Simulation summary

We ran PBEsol on LaInSeTe (space group R3m, no. 160) and found that its calculated density is 5.841 g/cm3, its mean nearest-neighbor separation is 3.112 Å, its length of lattice vector a is 4.423 Å, its lattice constant c is 23.17 Å and its mean Se-site bond distance (CN = 3) is 2.970 Å.

We ran r2SCAN on ordered Cd₀.₇₅Zn₀.₂₅S (space group Pm, no. 6) and found that its calculated density is 4.615 g/cm3, its mean nearest-neighbor separation is 2.441 Å, its length of lattice vector a is 6.651 Å, its lattice constant b is 4.056 Å, its lattice constant c is 7.080 Å and its cell angle beta (conventional cell) is 90.11 °.

In experiments on LiTaO3 (R3c), the density is 7.454 g/cm³. When lithium metatantalate (space group Pm-3m, no. 221) is calculated with PBE, the calculated density is 6.302 g/cm3, the mean nearest-neighbor separation is 2.145 Å, the length of lattice vector a is 3.961 Å and the mean Li-site bond distance (CN = 12) is 2.801 Å.

When TaVW₂ (space group Pmmm, no. 47) is calculated with r2SCAN, the calculated density is 15.78 g/cm3, the mean nearest-neighbor separation is 2.733 Å, the length of lattice vector a is 3.161 Å, the lattice constant b is 4.459 Å, the lattice constant c is 4.476 Å and the mean V-site bond distance (CN = 8) is 2.736 Å.